monoclinic hafnium oxide, substitutional N impurity at the O site adjacent to an O-site vacancy, ground-state configuration in each charge state
functional: DD-r²SCAN
remark: the supercell may bias an open shell's anisotropy; not checked against measurements
lowest principal value of the force dipole tensor at defect charge q = 0 (positive when it dilates the crystal): -1.1 eV
median of the three elastic dipole tensor eigenvalues for the defect with charge 0 (positive when the crystal tends to expand): -0.4 eV
elastic dipole tensor, max. principal value (q = 0, > 0 for expansion): 1.8 eV

CHCHCCHCH(ads) → CHCHC(ads) + C₂H₂(ads) on NiSi₂(111) with Si termination
functional: rev-vdW-DF2
remark: not checked against measurements
surface reaction energy ΔE, each adsorbate in its own cell: 0.92 eV

amorphous InGaZnO₄, O atom (bonded to 1 In, 1 Ga and 2 Zn; 3.85 Å from the defect) at interstitial H (charge -1; as a hydroxyl; nearest metals Zn at 2.4 Å, Zn at 2.5 Å, Ga at 2.5 Å, Ga at 2.5 Å and In at 2.8 Å)
functional: LAK on r²SCAN geometries
remark: such values missed their lab check; a learned potential made the glass; metals trap two of the electrons, and in HSE06 such forms are almost never as stable as charge +1
¹⁷O quadrupolar coupling constant C_Q: -2.74 MHz

PbS in Fm-3m, cleavage on the (100) plane, cut between atomic planes 2.99 Å apart, with Pb and S outermost on both sides
functional: PBEsol on rescaled r²SCAN geometries
remark: not checked against measurements
rigid W_sep (both faces together, unrelaxed): 0.648 J/m^2
maximum traction under rigid separation (estimated at the r2SCAN peak-traction opening): 5.25 GPa

fluorinated bixbyite Y2O3(111), with 3.1 F per nm², reaction Y(CH3)2* + F* → Y vacancy + YF(CH3)2(g) at a top Y atom (originally bonded to 3 O and 3 F), 1.94 nm² cell
functional: rev-vdW-DF2//r²SCAN+rVV10
remark: not checked against measurements; a state may be metastable
energy cost of releasing the etch product from the surface into the gas phase: 7.26 eV

hydroxylated α-cristobalite SiO₂(101) (single silanols, 4.9 OH/nm²), band of the symmetric Ru-C stretch of CH bonded to two C and Ru (one mode per cell) at the reacting site after the step O-H* + Ru(EtCp)(dmpd) → O-Ru(EtCp)* + Hdmpd (dmpd = 2,4-dimethylpentadienyl), simulation cell of 1.6 nm²
functional: PBEsol
remark: not checked against measurements; the product may have lower forms; less sure, as it couples to atoms that were held
IR intensity per cell from the dynamic dipole normal to the surface: 2.3 km/mol

one Se atom on pristine 2D SiO₂ (freestanding hexagonal bilayer)
functional: r²SCAN+rVV10
remark: barely checked against measurements
E(host) + E(free atom) − E(host + atom) at the lowest-energy site: 0.17 eV

the reaction Ru(CH2CHCHCH2)(PhEt)* → Ru(PhEt)* + CH2CHCHCH2* on Ru(10-11), PhEt: ethylbenzene
functional: r²SCAN+rVV10//rev-vdW-DF2
remark: this method puts whole depositions too far uphill
surface reaction energy ΔE, each adsorbate in its own cell: -0.11 eV

Ta (tantalum) in Im3̄m, cubic, single vacancy
functional: PBEsol
remark: this method missed its lab check
principal value of the isotropic elastic dipole tensor, P (positive = expansive): -10.1 eV

amorphous SiBCN containing 8 atomic percent hydrogen (modeled as Si₂₈B₂₄N₅₄C₈H₁₀), reaction B-N + H2 → B-H + H-N of one molecule with one B-N bond, selected typical bond: 1.49 Å, target B coordination: 2 N and 1 C, leaving N coordination: 1 B and 2 Si, angles to the bond at that N: 104°, 129°
functional: r²SCAN+rVV10
remark: not checked against measurements; the glass is a bond-switching model; this glass's gap and easiest reactions may be those of defects
E(pre-reaction complex) − E(empty glass) − E(free molecule): -0.16 eV

TiC (titanium carbide) in Fm3̄m, cubic, vacancies created by randomly removing C atoms, 2.9 defects per 100 lattice sites, i.e. 6% of the C sublattice, static lattice, directionally averaged
functional: r²SCAN + Kubo-Greenwood on PBEsol geometries
remark: not checked against measurements; the cells have too few levels near the Fermi level for a sure extrapolation
electrical resistivity in the T → 0 limit: 177 μΩ·cm
specific residual resistivity of the defects ρ0/c: 61 μΩ cm per % of sites

interstitial B at the coincidence interface of tetragonal WSi₂(110) with Ti-terminated TiN(111), most energetically favourable site, 1 impurity atom per 0.71 nm², cell matching 4:9, misorientation 0.2°, strain on TiN 1.2%/0.4%
functional: r²SCAN
remark: an idealized interface, with no sites tried inside the TiN
r_min(B–Si) measured from the solute: 1.89 Å
r_min(B–Ti) measured from the solute: 2.13 Å
r_min(B–W) measured from the solute: 2.45 Å
net Bader charge of the B solute: -2.31 e
Hirshfeld spin moment of the B solute: 0.00 Bohr magnetons
Voronoi polyhedral volume of the B solute atom: 9.7 Å³

electron-induced heterolytic cleavage SnF₃(OH) → SnF₂(OH)⁺ + F⁻ in the gas phase
functional: PBE0-D3(BJ)//ωB97X-D3(BJ)
remark: not checked against measurements
thermochemical reaction threshold ΔE(0 K): 10.64 eV

sapphire (alumina), substitutional La impurity at the Al site, charge +1, spin 1/2, about C1 symmetry, nucleus: O with 4 Al at 1.86 to 1.98 Å, 2.59 Å from the atom with the most spin
functional: r²SCAN on HSE06 geometries
¹⁷O CQ: 2.02 MHz
atomic spin population (Voronoi partitioning): 0.031 electrons

SiC (silicon carbide) in P6₃mc, hexagonal, P_Si at a single Shockley stacking fault (1SSF) of type (3,1) on (0001), 4H polytype, Zhdanov symbol read towards the Si-terminated face, charge state q = +1
functional: r²SCAN (VASP)
Bader charge of P at the site nearest the fault plane: 2.1 e
closest phosphorus–carbon contact at the position nearest the plane of the fault: 1.819 Å
P off-site displacement (site nearest the fault plane): 0.00 Å
Bader charge on P in the bulk-like region far from the fault: 2.1 e
shortest P–C bond length far from the fault: 1.817 Å
distance of the P atom from its ideal site in the bulk-like region far from the fault: 0.00 Å

Ir (iridium) in Fm3̄m, cubic, unsupported (111) film with a thickness of 1.33 nm, made, 6-layer slab
functional: PBEsol on rescaled r²SCAN geometries
remark: not checked against measurements
energy per atom relative to the bulk crystal at 0 K: 0.355 eV atom⁻¹
excess energy normalized by the nominal surface area at 0 K: 2.69 J/m^2

neutral complex [SbF₃(H₂O)₂] in water, roughly square pyramidal, singlet
functional: B3LYP-D4/C-PCM with no outer waters
length of the O–H bond to the most positive H atom: 0.972 Å
zero-point energy (ZPE): 136.2 kJ mol⁻¹
CN(Sb): 5

clean NiSi(010) (Pnma setting, b the shortest axis), F atom (bonded to Si of the surface) of reacted WF6 (split into F5W (on Si) and F (on Si)), adsorbed at a surface density of 0.89 × 10¹⁴ per cm²
functional: r²SCAN on r²SCAN+rVV10 geometries
remark: the thin slab distorts; the surface is metastable, as it has a lower form; other products may be lower
atoms-in-molecules (AIM) charge on F in the ground state: -0.86 e
Bader charge on core-ionised F, counting the hole's positive charge: -0.07 e
Bader electron gain ΔN of the adsorbate in response to core ionization (overestimates the transferred charge): 0.33

cobalt impurity at the Σ5 (310)[001] symmetric tilt boundary in fcc rhodium, Rh-site substitution, solute areal density 4.38 nm⁻²
functional: PBEsol + Landauer transport
remark: the same calculation in r2SCAN missed its lab check on pure metals' clean boundaries; the solute changed the boundary's structure; the functionals differ widely on the added resistance; what a magnetic solute adds depends strongly on the functional; may not be converged
RA of the spin-up channel alone: 1.04 fΩ m²
specific resistance of the spin-down channel: 0.995 fΩ m²

gas-phase ion-pair formation e⁻ + SiMe2(NH2) → SiMe2⁺ + NH2⁻ + e⁻
functional: B2GP-PLYP-D3(BJ)//ωB97X-D3(BJ)
remark: not checked against measurements
thermochemical reaction threshold ΔE(0 K): 10.46 eV

H/Ge(001)-(2×1), band of the Ge-H stretch of GeH bonded to two Ge (one mode per cell) at the reacting site after the step H* + H* → H2(g) (with both atoms from the first of two neighbouring top atoms that aren't dimerised (GeH-H and GeH-H); each site atom also has an outer H), simulation cell of 2.6 nm²
functional: r²SCAN+rVV10
remark: not checked against measurements; this method's intensities are noisy on Si and Ge, and weak ones by twofold or more; the product may have lower forms
IR intensity per cell from the dynamic dipole normal to the surface: 27 km/mol

Si (silicon) in Fd3̄m, cubic, substitutional Ti on the Si site at the 30° Shockley partial dislocation, Burgers vector 1/6⟨112⟩, line along ⟨110⟩, glide plane (111), core structure: glide set, with its core atoms paired along the line, one defect per 15.4 Å of line
functional: r²SCAN
shortest interatomic distance from Ti in the bulk crystal (charge state 0): 2.5 Å
Löwdin atomic charge on Ti in the bulk (q = 0): 0.92 e
V_rel in bulk (charge state 0): 9.2 Å³

hydrogen interstitial defect in amorphous In-Ga-Zn oxide of metal composition In:Ga:Zn = 2:1:3, averaged over sites
functional: r²SCAN
remark: a learned potential made the glass; not checked against measurements; the RPA puts such levels lower in energy
position of the (+1/-1) defect level below the bottom of the conduction band (hydride centres only in the -1 state): -1.14 eV

the gas-phase abstraction Zn(C2H5)2 + OH → Zn(CH3CH)(C2H5) + H2O
functional: PW6B95-D3(BJ)//ωB97X-D3(BJ)
remark: the same calculation in ωB97M-V missed its lab check on activation energies
activation enthalpy at 298 K relative to the separated reactants on the doublet surface: -53.3 kJ mol⁻¹

2H-molybdenum ditelluride in P6₃/mmc, hexagonal, substitutional In impurity at the Mo site, chemical potentials referenced to the elemental phases
functional: HSE06
remark: a hybrid suits this metal reservoir poorly; not checked against measurements
defect formation energy at mid-gap: 3.04 eV
equilibrium charge state for a mid-gap Fermi level: -1 e
formation energy E_f of the defect with charge 0 for a Fermi level at the top of the valence band: 3.16 eV
formation energy E_f of the defect with charge -1 for a Fermi level at the top of the valence band: 3.65 eV
formation energy E_f of the defect with charge -2 for a Fermi level at the top of the valence band: 4.56 eV

reactant-side complex (gas-phase insertion, SiCl(CH₃)₃ + SiH₂ → CH₃Si(CH₃)₂SiH₂Cl), total electron spin 0
functional: r²SCAN-D4//ωB97X-D3(BJ)
remark: not checked against measurements
298 K enthalpy referenced to the isolated reactants: -54.8 kJ mol⁻¹

InSb (indium antimonide) in F4̄3m, cubic, glide on (111) with slip vector 1/2[11̄0], on the shuffle plane, 3% out-of-plane compression, constant-stress work term included
functional: PBEsol on r²SCAN geometries
remark: not checked against measurements
unstable stacking energy, atoms relaxed only perpendicular to the fault plane: 595 mJ/m²

C in Fd-3m, Sn on C's site, neutral, 1e20 defects/cm³
functional: r²SCAN + T-matrix and Boltzmann transport
remark: this method missed its lab check
average phonon-defect scattering rate at 4 THz: 9.0 ns⁻¹
average phonon-defect scattering rate at 6 THz: 690 ns⁻¹
average phonon-defect scattering rate at 8 THz: 210 ns⁻¹
average phonon-defect scattering rate at 12 THz: 71 ns⁻¹
average phonon-defect scattering rate at 16 THz: 120 ns⁻¹
average phonon-defect scattering rate at 24 THz: 110 ns⁻¹

the aqueous cleavage of the B-N bond of B(OH)2-NHB(NH2)2 (a cluster model of boron nitride) by HF with H3O⁺, 3 further explicit waters, etchant at 1 mol/L, its parts already together, associative path
functional: B3LYP-D4/C-PCM
remark: this method missed its lab check
rise in G at 25 °C evaluated between the same two points as the ωB97M-V barrier: 47.6 kJ mol⁻¹

amorphous In-Ga-Zn-O (In:Ga:Zn = 1:3:2), O atom (bonded to 2 Ga and 1 Zn; 3.09 Å from the defect) at an O vacancy (charge +2; the missing O was bonded to 2 In and 1 Ga; nearest metals Ga at 2.0 Å, Ga at 2.4 Å, In at 2.4 Å, In at 3.0 Å and Ga at 3.0 Å)
functional: r²SCAN
remark: such values missed their lab check; a learned potential made the glass; includes a lasting rearrangement of the glass; the sign means little, as η is near 1
¹⁷O quadrupolar coupling constant C_Q: 5.38 MHz
electric field gradient asymmetry parameter: 0.95

H₂S adsorbed on the hydroxylated bixbyite In₂O₃ (111) surface (3.4 bridging OH nm⁻²), coverage 0.56 per nm², reacted: split into SH (on In) and H (on O), 1 S-H bond opened
functional: ωB97M-V//r²SCAN+rVV10
remark: not checked against measurements; other products may be lower
ΔE_ads, reactive, from the gas phase (exothermic < 0): -1.44 eV

bare molybdenum(110), butylphosphonic acid adsorbed, supercell area of 1.12 nm²
functional: RPBE//r²SCAN+rVV10
remark: not checked against measurements
molecular adsorption energy (negative if bound): -0.33 eV